With r2SCAN meta-GGA, we obtain for BaSrSi3O8 (space group P21/c) a formation energy of -3.2 eV/atom.